First-principles data

crystal & space group & system & functional & computed minimum direct energy gap [eV] \\
\hline
Ba2LaNbO6 & C2/m & +0.75% biaxial strain in the (010) plane & LAK & 3.821 \\
LaYAl$_2$O$_6$ & P4/mmm, tetragonal & - & optB88-vdW & 3.641 \\
In$_2$GaAs$_3$ & P3m1, trigonal & - & HSEsol & 0.286 \\
InGaSSe & - & 2D sheet, in-plane strain: +1.5%, biaxial & DFT (PBEsol) & 1.312 \\